Simulation summary

Formula & Symmetry & Case & Theory & Remark & Result & experiment \\
\hline
NbMo3S8 & Imm2 & +0.5% biaxial strain in the (001) plane & PBE+D3(BJ) & - & cell length a 3.205 angstrom; b lattice parameter 23.94 angstrom; lattice parameter c 5.520 angstrom; density 4.996 g/cm3; average nearest-neighbor distance ⟨d$_{NN}$⟩ 2.408 angstrom; shortest bond length from Nb to its first coordination sphere 2.436 angstrom & - \\
InN$_{3}$Sc$_{2}$ & No. 164 & - & optB86b-vdW & without LO-TO splitting & top zone-centre optical mode 614 cm⁻¹ & - \\
Ge$_{4}$Se$_{3}$Sn$_{2}$Te$_{3}$ & No. 8 & - & PBE & - & atomic volume 29 Å^3/atom & - \\
Mg2SnSiO6 & R3 & - & PBEsol & - & electron effective mass m* 0.35 m_0 & - \\
HfSi$_{4}$V$_{2}$W & No. 6 & - & PBE & - & density 8.202 g/cm3; average nearest-neighbor distance ⟨d$_{NN}$⟩ 2.510 angstrom; cell length a 4.876 angstrom; b lattice parameter 3.916 angstrom; lattice parameter c 6.116 angstrom; interaxial angle β in the conventional cell 91.90 deg & - \\
ordered LiCl$_{0.8}$Br$_{0.2}$ & No. 139 & P = 16 GPa & LDA (VWN) & - & electron effective mass m* 0.38 m_0 & - \\
Al$_{5}$In$_{2}$N$_{7}$ & No. 119 & - & PET-OMat-S (machine-learned potential) & - & formation energy per atom -1.0 eV/atom & - \\
As$_{4}$Fe & No. 15 & +1.5% isotropic strain within the (100) plane & PBEsol & - & cell length a 5.424 angstrom; b lattice parameter 11.21 angstrom; lattice parameter c 12.01 angstrom; density 6.468 g/cm3; average nearest-neighbor distance ⟨d$_{NN}$⟩ 2.335 angstrom; shortest bond length from As to its first coordination sphere 2.311 angstrom & - \\
ordered AuI$_{0.5}$Br$_{0.5}$ & No. 109 & - & r²SCAN+D3(BJ)-ATM & - & atomic volume 32 Å^3/atom & - \\
O$_{6}$Pb$_{2}$SnZr & No. 25 & - & SevenNet-0 (machine-learned potential) & without LO-TO splitting & top zone-centre optical mode 677 cm⁻¹ & - \\
diamond cubic Si & Fd-3m & - & HSEsol & - & theoretical energy band gap 1.1 eV & band gap 1.12 eV (adamantine, 300 K) \\
Ba$_{3}$Cd$_{3}$Ge$_{2}$Si & No. 155 & - & SevenNet-0 (machine-learned potential) & - & formation energy per atom -0.5 eV/atom & - \\